Compound; Symmetry; System; Theory; Remark; Result
MoSn3S2Se6; P3m1; -; rev-vdW-DF2; -; ΔHf -0.34 eV/atom
Mg2AgAlSe4; I-42m; -; PBEsol; without LO-TO splitting; highest optical phonon frequency at Γ 350 cm^-1
Cs2CaZn2S4; C2/m; +2% uniaxial deformation along [010]; r²SCAN+D3(BJ)-ATM; -; mean atomic volume 26.5 Å³ per atom
Mg2TaN3; C2/c; +1.5% uniaxial strain along [010]; DD-RSH-CAM; -; calculated bandgap energy 3.05 eV